Simulation summary

melt-quenched amorphous gallium-tellurium-selenium (17 at.% Ga, 24 at.% Te and 59 at.% Se) | r2SCAN+rVV10 (remark: a learned potential made the glass) | density 4.891 g/cm³ | Young's modulus 20.0 GPa | mean coordination 2.53 | mean bond length 2.503 Å | formation energy -0.193 eV/atom
melt-quenched amorphous germanium-silicon-antimony-selenium (48 at.% Ge, 5 at.% Si, 9 at.% Sb and 38 at.% Se) | r2SCAN+rVV10 (remark: a learned potential made the glass) | density 4.906 g/cm³ | Young's modulus 42.4 GPa | mean coordination 3.18 | mean bond length 2.492 Å | formation energy -0.0629 eV/atom
amorphous La55Hf45 oxide | r2SCAN+rVV10 (remark: a learned potential made the glass) | density 7.566 g/cm³ | Young's modulus 100 GPa | mean coordination of the cations 6.56 | mean bond length 2.329 Å | formation energy -3.75 eV/atom
melt-quenched amorphous germanium-silicon-tellurium-selenium (24 at.% Ge, 10 at.% Si, 25 at.% Te and 41 at.% Se) | r2SCAN+rVV10 (remark: a learned potential made the glass) | density 4.426 g/cm³ | Young's modulus 18.2 GPa | mean coordination 2.70 | mean bond length 2.458 Å | formation energy -0.155 eV/atom
melt-quenched amorphous arsenic-tellurium-selenium (26 at.% As, 40 at.% Te and 34 at.% Se) | r2SCAN+rVV10 (remark: a learned potential made the glass) | density 5.029 g/cm³ | Young's modulus 16.8 GPa | mean coordination 2.34 | mean bond length 2.583 Å | formation energy 0.0513 eV/atom
amorphous iron-silicon-boron (77 at.% Fe, 5 at.% Si and 18 at.% B) | r²SCAN (remark: a learned potential made the glass) | density 7.192 g/cm³ | mean coordination 12.1 | mean bond length 2.474 Å | formation energy 0.00103 eV/atom
a-Y5Zr3Ti2 | r²SCAN (remark: a learned potential made the glass) | density 5.022 g/cm³ | mean coordination 11.9 | mean bond length 3.341 Å | formation energy 0.195 eV/atom
amorphous iron-aluminum-boron (81 at.% Fe, 5 at.% Al and 14 at.% B) | r²SCAN (remark: a learned potential made the glass) | density 7.177 g/cm³ | mean coordination 12.2 | mean bond length 2.509 Å
amorphous Zn64Al31In5 oxide | r2SCAN+rVV10 (remark: a learned potential made the glass) | density 4.695 g/cm³ | Young's modulus 99.8 GPa | mean coordination of the cations 4.25 | mean bond length 1.937 Å | formation energy -2.13 eV/atom
melt-quenched amorphous Al19.5La14.4Si3.1Ti1.9O61 | a learned potential | density 4.373 g/cm³ | number density 71.42 atoms/nm³ | mean coordination of the cations 5.34
melt-quenched amorphous In25.4Zn12.1Sn4.2O58.4 | r2SCAN+rVV10 (remark: a learned potential made the glass) | density 6.563 g/cm³ | Young's modulus 108 GPa | mean coordination of the cations 5.29 | mean bond length 2.114 Å | formation energy -1.72 eV/atom
melt-quenched amorphous germanium-arsenic-tellurium-sulfur (37 at.% Ge, 28 at.% As, 5 at.% Te and 30 at.% S) | r2SCAN+rVV10 (remark: a learned potential made the glass) | density 4.238 g/cm³ | Young's modulus 36.6 GPa | mean coordination 3.03 | mean bond length 2.412 Å | formation energy -0.0582 eV/atom
melt-quenched amorphous Ta20.3Zr7.9Al2.1O69.7 | r2SCAN+rVV10 (remark: a learned potential made the glass) | density 6.888 g/cm³ | Young's modulus 102 GPa | mean coordination of the cations 5.76 | mean bond length 1.998 Å | formation energy -3.18 eV/atom
amorphous Ba50Hf34Zr16 oxide | r2SCAN+rVV10 (remark: a learned potential made the glass) | density 6.508 g/cm³ | Young's modulus 64.3 GPa | mean coordination of the cations 6.24 | mean bond length 2.448 Å | formation energy -3.46 eV/atom
melt-quenched amorphous La16.1Zr10.6Si9Y3.5O45N15.8 | r2SCAN+rVV10 (remark: a learned potential made the glass) | density 5.315 g/cm³ | Young's modulus 92.6 GPa | mean coordination of the cations 5.78 | mean bond length 2.266 Å | formation energy -3.02 eV/atom
a-TiO₂-SiO₂-La₂O₃ (molar ratio 67.4:25.7:7) | r2SCAN+rVV10 (remark: a learned potential made the glass) | density 3.911 g/cm³ | Young's modulus 91.8 GPa | mean coordination of the cations 5.43 | mean bond length 1.991 Å | formation energy -3.28 eV/atom